Computed values

Calculations on In substituting for Au in Ca2AuCu3Ge4 (P-4m2) (1 in 4) with HSE yield a density of states within about 0.4 eV of the Fermi level of 0.312 states/eV per atom.
Calculations on YSc<sub>2</sub>GaO (Cmcm, #63) with r²SCAN yield a density of states within about 0.4 eV of the Fermi level of 0.709 states/eV per atom, a shear modulus (Hill average) of 62.54 GPa, a Young's modulus (Hill average) of 153.6 GPa, an energy of mixing from Y3GaO and Sc3GaO in the Cmcm structure of 53.18 meV/atom, a Poisson's ratio (Hill average) of 0.228 and a longitudinal speed of sound in a polycrystal of 6.045 km/s.
With HSE, we obtain for the (11-20) surface of Na<sub>2</sub>TiTeO<sub>6</sub> (R-3, #148) (5.4 Å slab) a mean distance to the nearest neighbour of 1.911 Å, a distance between the film's outermost nuclei of 4.733 Å and a shortest distance between two atoms of 1.673 Å.
With r2SCAN+rVV10, we obtain for CoSe (P-3m1, #164) a lattice constant a of 3.682 Å and a lattice constant c of 6.119 Å.
With rVV10, we obtain for ZrV<sub>2</sub>Te<sub>6</sub> (C2/m, #12) a magnetic moment of 0.3 μB per atom.
With rigid-ion Morse (force field), we obtain for the (110) surface of thortveitite-type Sc<sub>2</sub>Ge<sub>2</sub>O<sub>7</sub> (15.4 Å slab) a surface energy of 1.1 J/m².
Calculations on the (10-10) surface of Ti6In2N (P-3m1) (10.2 Å film) with r²SCAN yield a surface energy of 1.7 J/m².
Calculations on a Bi-on-Ta substitution (Bi<sub>Ta</sub>) (3-fold site) in hexagonal perovskite Ba<sub>5</sub>Ta<sub>4</sub>O<sub>15</sub> (1 out of 4) with GGA-PBEsol yield a substitution energy of 8.2 eV.
Calculations on SrInGeH (P3m1, #156) with GGA-PBEsol yield a volume of 21 Å³ per atom.
With r2SCAN+D3(BJ), we obtain for an isolated sheet of RhNbSe<sub>2</sub>Te<sub>2</sub> (Pm, #6) (1 layer thick) a calculated band gap of 0.2 eV.
Calculations on the (11-20) surface of Ca2SnTe3 (P-3m1) (8.9 Å film) with HSE yield a calculated smallest direct gap of 2.017 eV.
With GGA-PBEsol, we obtain for Zr<sub>2</sub>TiPd<sub>4</sub>Sb<sub>4</sub> (I-42m, #121) a volume of 22 Å³ per atom.